Q: What does MEAM (force field) give for V3Ni2 (I4/mmm) (+2% uniaxial strain along [001], other dimensions held) (remark: without LO-TO splitting)?
A: The top zone-centre optical mode is 367 1/cm.

Task: estimate the PBEsol result for Cd1 La3 Sn2 Zn1 (Imm2, orthorhombic).
Answer: bulk modulus K 56 GPa

Q: What does BLYP give for Mo2 Pd1 Ti3 (P4/mmm, tetragonal) (remark: doubtful: it includes the strain energy of another functional's geometry)?
A: The formation enthalpy is -0.31 eV/atom.

Q: What does LDA give for Hg1 S1 Se1 Zn1 (R3m, rhombohedral) (-1.5% (0001) biaxial strain)?
A: The strain energy is 3.445 meV/atom and the average in-plane normal stress (+ tensile, − compressive) is -1.599 GPa.

Q: What does r²SCAN give for Br1 Cs2 Hg1 (Cmcm, orthorhombic) (remark: doubtful)?
A: The N(E) within ~0.2 eV of E_F is 0.430 states/eV per atom.

Q: What does vdW-DF3-opt1 give for C1 Ge1 Si2 (P3m1, trigonal) (+1.6% (0001) biaxial strain)?
A: The N(E) within ~0.2 eV of E_F is 0.199 states/eV per atom, the average electron speed at the Fermi level is 4.358 10⁵ m/s, the strain energy is 5.060 meV/atom and the average in-plane normal stress (+ tensile, − compressive) is 3.409 GPa.

Q: What does HSE06 give for HfPdAgCd (F-43m)?
A: The formation enthalpy is -0.35 eV/atom.

Task: estimate the TM result for Cr1 Ta5 (C2/m, monoclinic) (ε_[001] = -1%, uniaxial).
Answer: N(E) within ~0.2 eV of E_F 1.204 states/eV per atom